With r²SCAN, we obtain for Mg5AgIn2 in Imm2 a ρλ figure of merit along the worst transport axis of 17.0 ×10⁻¹⁶ Ω m².